Simulation summary

- freestanding HfO2 membrane with (-111) faces and 5 cation layers, derived from the monoclinic P21/c polymorph, with 2 H2O taken up on each face per 44 Å² cell: one-shot HSE06 on r2SCAN+rVV10 orbitals and geometries (remark: not checked against measurements) E_rel w.r.t. monoclinic P21/c bulk and H2O(g) at 0 K 61.4 meV per cation